DFT results

When Pt replacing C in 4H-silicon carbide (substitutional 2a site bonded to 4 Si, mean bond length at the site 1.89 Å, atoms exchanged with the pure elemental phases) is calculated with r2SCAN with HSE06 band edges (remark: not converged with the cell's size; not checked against measurements), the ΔHf (EF = E_VBM + Eg/2) is 3.87 eV and the favoured charge state with the Fermi energy at the middle of the band gap is 2 e.
We ran rev-vdW-DF2 with HSE06 band edges on Co in an interstitial position in zincblende gallium(III) arsenide [F-43m] (Δμi = 0 for all elements, relative to the elemental phases) (remark: a lower state may be missing; not checked against measurements) and found that its ΔHf (EF = E_VBM + Eg/2) is 2.29 eV and its favoured charge state with the Fermi energy at the middle of the band gap is 1 e.